Calculated properties

- V2CoAl [I4/mmm, tetragonal]: r2SCAN+SOC μ_orb of Co (spins ∥ c) 0.033 μ_B, μ_orb of Co (spins ∥ a) 0.028 μ_B